Task: estimate the transition-state theory on r2SCAN+rVV10 result for the reaction [C4H10N]H* + RuO4 → [C4H10N]ORuO2(OH)* at a full inhibitor layer of butylamine (bound by BuNH2 → C4H11N*; 1.7 per nm²) on a-Si<sub>3</sub>N<sub>4</sub> surface bearing 4.3 NH<sub>2</sub> groups and 4.3 NH groups per nm² (surface cell area 1.16 nm², p = 10 Pa) (remark: not checked against measurements; its edge-sharing tetrahedra may be unusually reactive; one patch of a glass that a learned potential made; the adsorbed precursor is ionized, so this holds only at about one per cell; the slab has a lower form; with estimated vibrations).
Answer: Arrhenius activation energy of the reaction from the adsorbed state (250 °C) 0.83 eV, log10 of the prefactor of the reaction from the adsorbed state in s⁻¹ (250 °C) 11.3 and log10 of the rate constant of the reaction from the adsorbed state in s⁻¹ (250 °C) 3.4

Q: What does rev-vdW-DF2//r2SCAN+rVV10 give for the etch step *Cu + *H → CuH(g) (the Cu is an adatom, and takes H from the terrace) on Cu(111) with a terrace H coverage of 1.1 nm⁻² (surface area of 0.88 nm² per cell) (remark: not checked against measurements; a higher saddle may lie on the way)?
A: The activation barrier is 0.24 eV and the overall barrier (largest rise from any state to a later one, desorption included) is 2.32 eV.

Task: estimate the HSE06 hybrid DFT result for a defect pair of an O vacancy and Ti on the Hf site (VO–TiHf) in m-hafnium oxide (spin-1 defect with charge 0, at the oxygen site surrounded by 3 hafnium atoms at an average of 2.08 Å, symmetry close to C1).
Answer: net spin on all the Hf atoms 0.36 electrons, net spin on all the O atoms 0.36 electrons and net spin on all the Ti atoms 1.28 electrons

Task: estimate the PBEsol + a wind-force scattering model result for the jump of one solute Mo atom into a neighboring Ru vacancy in Ru in P63/mmc (2.7 Å jump with fractional vector 1, 1, 0) (remark: the same calculation in r2SCAN missed its lab check; its sign is often wrong in transition metals).
Answer: electron-wind coefficient K, the wind's effective charge times the resistivity (negative if pushed along the electron flow) (current along the jump) 156 μΩ cm

Task: estimate the r2SCAN+rVV10 result for a full inhibitor layer of bis(dimethylamino)dimethylsilane (bound by SiMe2(NMe2)2 + H* → SiC4H12N* + C2H7N) on amorphous SiO<sub>2</sub> with 4.1 OH/nm² (1.45 nm² supercell, coverage of 2.1 molecules/nm²) (remark: this method missed its lab check on layers' densities and losses; one patch of a glass that a learned potential made; the slab has a lower form).
Answer: mean reaction energy per molecule -1.12 eV and reaction energy of putting back the most weakly held molecule -1.20 eV

Task: estimate the r2SCAN ΔSCF on r2SCAN+rVV10 geometries result for a Hf atom (bonded to 4 Br, and to N of the surface) of intact adsorbed HfBr4 on bare (100) face of TiN (areal coverage of 0.86 per square nanometer) (remark: not checked against measurements; less sure for a transition metal in a compound).
Answer: core-level Hf 4f7/2 binding-energy shift (relative to Hf bonded to 4 Br in gaseous HfBr4, after adding the adsorbate-free surface's work function) -5.22 eV, initial-state part of the Hf 4f7/2 shift (relative to Hf bonded to 4 Br in gaseous HfBr4, after adding the adsorbate-free surface's work function) -2.27 eV and final-state (screening) part of the Hf 4f7/2 shift (relative to Hf bonded to 4 Br in gaseous HfBr4, after adding the adsorbate-free surface's work function) -2.95 eV

Task: estimate the r2SCAN-D4//ωB97X-D3(BJ) result for the gas-phase oxidative addition Ir(acac)(CO) + N2H4 → Ir(acac)(NH2)2(CO) (acac: acetylacetonate) (remark: the same calculation in ωB97M-V missed its lab check on activation energies; spin-contaminated).
Answer: activation enthalpy at 298 K (from separated reactants, singlet path) -35.3 kJ/mol

Q: What does r2SCAN+rVV10 give for the reaction Ge (second layer) + Si (top layer) → Ge (top layer) + Si (second layer) (direct exchange between the top two layers; the two bonded atoms swap places directly, with no adatom or vacancy to help) on H-passivated Si(001)-(2×1) with −1.5% biaxial in-plane strain (A = 2.29 nm² per surface cell) (remark: not checked against measurements; a spin crossing wasn't calculated; a structure isn't fully relaxed)?
A: The activation barrier is 3.43 eV and the reverse barrier is 3.33 eV.